When V5Pd (space group Cmmm) is calculated with HSE06 hybrid DFT, the density of states within about 0.2 eV of the Fermi level is 0.599 states/eV per atom.

We ran BEEF-vdW on Ag4IrCu (space group I422) (lattice parameters set to Mg4IrCu values) and found that its density of states within about 0.2 eV of the Fermi level is 0.454 states/eV per atom, its Drude plasma energy (mean over directions) is 3.439 eV, its Drude plasma energy (in the basal plane) is 3.347 eV, its Drude plasma energy (along c) is 3.615 eV, its resistivity times mean free path, ρλ (mean over directions) is 21.50 10⁻¹⁶ Ω m² and its resistivity times mean free path, ρλ (in the basal plane) is 22.92 10⁻¹⁶ Ω m².

When anti-CdI2-type tantalum hemicarbide is calculated with SCAN+rVV10, the density of states within about 0.2 eV of the Fermi level is 0.229 states/eV per atom.

When CaLaZn (space group I4mm) is calculated with r2SCAN+SOC, the density of states within about 0.2 eV of the Fermi level is 0.866 states/eV per atom and the mean Fermi velocity is 2.858 10⁵ m/s.

We ran r2SCAN meta-GGA on TaGeSi (space group I4mm) and found that its density of states within about 0.2 eV of the Fermi level is 0.259 states/eV per atom, its mean Fermi velocity is 8.297 10⁵ m/s, its Drude plasma energy (mean over directions) is 5.862 eV, its Drude plasma energy (in the basal plane) is 6.252 eV, its Drude plasma energy (along c) is 4.990 eV and its resistivity times mean free path, ρλ (mean over directions) is 13.10 10⁻¹⁶ Ω m².

When Mn6N (space group P-31m) (+1.6% (0001) biaxial strain) is calculated with r2SCAN meta-GGA, the density of states within about 0.2 eV of the Fermi level is 1.035 states/eV per atom, the energy relative to the unstrained cell is 7.973 meV/atom and the mean in-plane stress, positive in tension is 7.830 GPa.

When MoAl (space group Pmma) (lattice parameters set to MoPt values) is calculated with HISS, the density of states within about 0.2 eV of the Fermi level is 0.468 states/eV per atom and the mean Fermi velocity is 5.441 10⁵ m/s.

We ran r2SCAN+rVV10 on Ta5Co (space group Cmmm) and found that its density of states within about 0.2 eV of the Fermi level is 0.654 states/eV per atom, its spin polarisation near the Fermi level is -5.25 % and its largest spin moment on one atom is 1.409 μB.

When Mo2RuCu (space group Cmmm) is calculated with LDA (VWN)+SOC, the density of states within about 0.2 eV of the Fermi level is 0.703 states/eV per atom and the mean Fermi velocity is 4.559 10⁵ m/s.

We ran HSE12s on Hf2SnN (space group P6_3/mmc) (lattice parameters set to Hf2GeN values) and found that its density of states within about 0.2 eV of the Fermi level is 0.297 states/eV per atom.

When CaZnGa2Si (space group Imm2) is calculated with rSCAN, the density of states within about 0.2 eV of the Fermi level is 0.193 states/eV per atom.

We ran DFT-LDA on HfTi3CN3 (space group Pm-3m) and found that its density of states within about 0.2 eV of the Fermi level is 0.333 states/eV per atom, its shear modulus (Hill average) is 215.5 GPa, its Young's modulus (Hill average) is 524.4 GPa, its elastic constant C11 is 692.8 GPa, its elastic constant C12 is 115.9 GPa and its elastic constant C44 is 177.1 GPa.

When Sc4AsSb2Bi (space group P2/m) (-3.6% (001) biaxial strain) is calculated with HSE06 hybrid DFT, the density of states within about 0.2 eV of the Fermi level is 0.121 states/eV per atom, the energy relative to the unstrained cell is 25.89 meV/atom and the mean in-plane stress, positive in tension is -4.813 GPa.

We ran r2SCAN+SOC on Pd4Zn2GaSn (space group P4/mmm) and found that its density of states within about 0.2 eV of the Fermi level is 0.367 states/eV per atom.

We ran HSE06 hybrid DFT on PtRh (space group P-6m2) and found that its density of states within about 0.2 eV of the Fermi level is 1.281 states/eV per atom and its mean Fermi velocity is 4.498 10⁵ m/s.

We ran GGA-PBEsol on VCuAl2 (space group P4/mmm) and found that its density of states within about 0.2 eV of the Fermi level is 0.409 states/eV per atom, its mean Fermi velocity is 3.765 10⁵ m/s, its shear modulus (Hill average) is 90.27 GPa, its Young's modulus (Hill average) is 224.1 GPa, its elastic constant C11 is 245.3 GPa and its elastic constant C12 is 89.79 GPa.